Calculated properties

The (110) surface of CaMgAg2 in Fm-3m was studied in RPBE, where its RPBE energy barrier for dissociative chemisorption of NH₃(g) equals 0.84 eV, its RPBE activation energy for NH₃* dissociation equals 1.41 eV, its RPBE energy of the NH₃ dissociation transition state relative to the gas-phase molecule and clean surface equals 0.84 eV, its RPBE E_ads(NH₃, molecular) equals -0.57 eV and its DFT-RPBE energy of side-by-side NH₃ dissociation products equals 0.01 eV. Within DFT (r2SCAN), carbon in an interstitial position (Cᵢ) in hexagonal SnPd₆Ca in #194 is found to have a C binding energy (one added atom) of -0.90 eV, a partial atomic volume of a single added C atom of 8.4 Å³ and a ΔM_tot of the cell on adding one C atom of 0.00 μ_B.